First-principles data

PtSi4Zr4 [Amm2, no. 38] was studied in DFT (r2SCAN), where its bulk modulus equals 163 GPa.